At the r2SCAN level, Fe14CoZn (Cmmm) shows a Fe 3d PDOS at EF (states/eV/Fe atom) of 0.51, a Co 3d PDOS at EF (states/eV/Co atom) of 0.16 and a Zn 3d PDOS at EF (states/eV/Zn atom) of 0.012.

According to r2SCAN, GaAuV₂ (P4/nmm) has a V 3d PDOS at EF (states/eV/V atom) of 1.32, an Au 5d PDOS at EF (states/eV/Au atom) of 0.081, a Ga 4s PDOS at EF (states/eV/Ga atom) of 0.031 and a Ga 4p PDOS at EF (states/eV/Ga atom) of 0.11.

According to r2SCAN, PtScP (P2₁/m) has a Sc 3d PDOS at EF (states/eV/Sc atom) of 0.30, a Pt 5d PDOS at EF (states/eV/Pt atom) of 0.11 and a P 3p PDOS at EF (states/eV/P atom) of 0.082.

According to r2SCAN, Sn₄Cu (P4/mmm) has a Cu 3d PDOS at EF (states/eV/Cu atom) of 0.15, a Sn 5s PDOS at EF (states/eV/Sn atom) of 0.10 and a Sn 5p PDOS at EF (states/eV/Sn atom) of 0.44.

At the r2SCAN level, Sc3Ir2Cu (P4/mmm) shows a Sc 3d PDOS at EF (states/eV/Sc atom) of 0.39, an Ir 5d PDOS at EF (states/eV/Ir atom) of 0.16 and a Cu 3d PDOS at EF (states/eV/Cu atom) of 0.12.

According to r2SCAN, Nb₂ScB₄ (Immm) has a Sc 3d PDOS at EF (states/eV/Sc atom) of 0.35, a Nb 4d PDOS at EF (states/eV/Nb atom) of 0.47 and a B 2p PDOS at EF (states/eV/B atom) of 0.065.

At the r2SCAN level, In₂Ni₄GdLa (Pmm2) shows a La 5d PDOS at EF (states/eV/La atom) of 0.49, a La 4f PDOS at EF (states/eV/La atom) of 0.059, a Gd 5d PDOS at EF (states/eV/Gd atom) of 0.39, a Gd 4f PDOS at EF (states/eV/Gd atom) of 0.028, a Ni 3d PDOS at EF (states/eV/Ni atom) of 0.42 and an In 5s PDOS at EF (states/eV/In atom) of 0.037.

At the r2SCAN level, SnIn₂Pt₂RuY₃ (Amm2) shows a Sn 5p PDOS at EF (states/eV/Sn atom) of 0.40.

At the r2SCAN+rVV10 level, La5ZnSe4 (I4/mmm) shows a La 5d PDOS at EF (states/eV/La atom) of 0.91, a La 4f PDOS at EF (states/eV/La atom) of 0.14, a Zn 3d PDOS at EF (states/eV/Zn atom) of 0.011 and a Se 4p PDOS at EF (states/eV/Se atom) of 0.051.

According to r2SCAN, ZnTi₈Sb₂ (C2/m) has a Ti 3d PDOS at EF (states/eV/Ti atom) of 0.79, a Zn 3d PDOS at EF (states/eV/Zn atom) of 0.021, a Sb 5s PDOS at EF (states/eV/Sb atom) of 0.013 and a Sb 5p PDOS at EF (states/eV/Sb atom) of 0.13.

At the r2SCAN+rVV10 level, RuBaSb₂ (Cmcm) shows a Ba 5d PDOS at EF (states/eV/Ba atom) of 0.36, a Ru 4d PDOS at EF (states/eV/Ru atom) of 1.01, a Sb 5s PDOS at EF (states/eV/Sb atom) of 0.041 and a Sb 5p PDOS at EF (states/eV/Sb atom) of 0.36.

At the r2SCAN level, Bi₂MnHf₄ (I4/mcm) shows a Hf 5d PDOS at EF (states/eV/Hf atom) of 0.64, a Mn 3d PDOS at EF (states/eV/Mn atom) of 0.45, a Bi 6s PDOS at EF (states/eV/Bi atom) of 0.007 and a Bi 6p PDOS at EF (states/eV/Bi atom) of 0.064.

According to r2SCAN, ScHfFeIr (F-43m) has a Sc 3d PDOS at EF (states/eV/Sc atom) of 0.12, a Hf 5d PDOS at EF (states/eV/Hf atom) of 0.18, a Fe 3d PDOS at EF (states/eV/Fe atom) of 0.41 and an Ir 5d PDOS at EF (states/eV/Ir atom) of 0.15.

According to r2SCAN, InAuAg₂ (I4̄m2) has an Ag 4d PDOS at EF (states/eV/Ag atom) of 0.047, an Au 5d PDOS at EF (states/eV/Au atom) of 0.075, an In 5s PDOS at EF (states/eV/In atom) of 0.13 and an In 5p PDOS at EF (states/eV/In atom) of 0.46.

According to r2SCAN, TiSc₃N₄ (Cmmm) has a Sc 3d PDOS at EF (states/eV/Sc atom) of 0.18, a Ti 3d PDOS at EF (states/eV/Ti atom) of 0.62 and a N 2p PDOS at EF (states/eV/N atom) of 0.057.

According to r2SCAN, Ga₂Ni₃Yb (P6/mmm) has an Yb 5d PDOS at EF (states/eV/Yb atom) of 0.19, an Yb 4f PDOS at EF (states/eV/Yb atom) of 3.52, a Ni 3d PDOS at EF (states/eV/Ni atom) of 0.30, a Ga 4s PDOS at EF (states/eV/Ga atom) of 0.024 and a Ga 4p PDOS at EF (states/eV/Ga atom) of 0.25.

At the r2SCAN level, FeCoAs6 (C2/m) shows a Fe 3d PDOS at EF (states/eV/Fe atom) of 0.096, a Co 3d PDOS at EF (states/eV/Co atom) of 0.028, an As 4s PDOS at EF (states/eV/As atom) of 0.002 and an As 4p PDOS at EF (states/eV/As atom) of 0.019.

At the r2SCAN level, Pd₂Mg₈Si (C2/m) shows a Pd 4d PDOS at EF (states/eV/Pd atom) of 0.090 and a Si 3p PDOS at EF (states/eV/Si atom) of 0.36.

According to r2SCAN, CuPt₂ (Pnma) has a Pt 5d PDOS at EF (states/eV/Pt atom) of 0.91 and a Cu 3d PDOS at EF (states/eV/Cu atom) of 0.22.

At the r2SCAN level, ScO (Pmmn) shows a Sc 3d PDOS at EF (states/eV/Sc atom) of 0.37 and an O 2p PDOS at EF (states/eV/O atom) of 0.016.

At the r2SCAN level, skutterudite Pt₄SrGe₁₂ shows a Sr 4d PDOS at EF (states/eV/Sr atom) of 0.28, a Pt 5d PDOS at EF (states/eV/Pt atom) of 0.15, a Ge 4s PDOS at EF (states/eV/Ge atom) of 0.037 and a Ge 4p PDOS at EF (states/eV/Ge atom) of 0.54.

According to r2SCAN, VNb₆Ti (Cmmm) has a Ti 3d PDOS at EF (states/eV/Ti atom) of 1.31, a Nb 4d PDOS at EF (states/eV/Nb atom) of 0.91 and a V 3d PDOS at EF (states/eV/V atom) of 0.98.

At the r2SCAN level, FeCo2RhN (P4/mmm) shows a Fe 3d PDOS at EF (states/eV/Fe atom) of 0.42, a Co 3d PDOS at EF (states/eV/Co atom) of 0.79, a Rh 4d PDOS at EF (states/eV/Rh atom) of 0.75 and a N 2p PDOS at EF (states/eV/N atom) of 0.15.

According to r2SCAN, GaFe₅Ti₂B₂ (P4/mbm) has a Ti 3d PDOS at EF (states/eV/Ti atom) of 0.33, a Fe 3d PDOS at EF (states/eV/Fe atom) of 0.97, a Ga 4s PDOS at EF (states/eV/Ga atom) of 0.019, a Ga 4p PDOS at EF (states/eV/Ga atom) of 0.10 and a B 2p PDOS at EF (states/eV/B atom) of 0.083.